RPBE//rev-vdW-DF2 run on reaction Ru(chd)(CO)3* → Ru(CO)3* + chd* on Ru(10-15) precovered with 5.9 NH per nm², 1.69 nm² cell, chd: 1,3-cyclohexadiene (remark: the layer rearranges into a higher form than its reference, and a lower one may exist; the search may have missed a lower arrangement of the layer; the clean surface was searched harder than the layer; DFT didn't follow the whole path; it binds differently on the clean surface; the clean surface's value is doubtful) finished: ΔE_TS relative to the clean surface (gas-phase reference for both) = 2.12 eV
r²SCAN+rVV10//rev-vdW-DF2 run on reaction Ru(acac)3* → Ru(acac)2* + acac* on Al-terminated RuAl(100) precovered with 2.5 CH3 per nm², 1.61 nm² cell, acac: acetylacetonate (remark: the same calculation in rev-vdW-DF2 missed its lab check on clean surfaces' barriers; the clean surface's value is doubtful; DFT didn't follow the whole path) finished: ΔE_TS relative to the clean surface (gas-phase reference for both) = -0.50 eV
RPBE//rev-vdW-DF2 run on reaction Ru(CO)4* → Ru(CO)3* + CO* on Ru/Si-terminated CsCl-type RuSi(110) precovered with 3.1 N(CH3)2 per nm², lateral cell area: 0.97 nm² (remark: the surface itself rearranges; the clean surface's value is doubtful) finished: ΔE_TS relative to the clean surface (gas-phase reference for both) = 1.20 eV
optB88-vdW//rev-vdW-DF2 run on bond cleavage in CH₃CH(CH₃)OH* to yield CH₃CH(CH₃)O* and H* on Ir(111) with an acetylacetonate adlayer of 3.1 ligands nm⁻², 1.61 nm² cell, acac: acetylacetonate (remark: the same calculation in rev-vdW-DF2 missed its lab check on clean surfaces' barriers; the layer has a lower arrangement that the search missed; the search may have missed a lower arrangement of the layer; it binds differently on the clean surface; the clean surface's cell may differ in width) finished: ΔE_TS relative to the clean surface (gas-phase reference for both) = 0.61 eV